| compound | theory | remark | activation energy for passing through the sheet from above, starting from the landing site [eV] | energy barrier for penetration through the sheet from below, measured from the landing site [eV] |
|---|---|---|---|---|
| isolated Mg atom on defective free-standing ML GaS (one V_S, upper face) | r²SCAN+rVV10 | not checked against measurements; a trap on the path costs more to leave; from below, a trap on the path costs more to leave | 1.15 | 0.70 |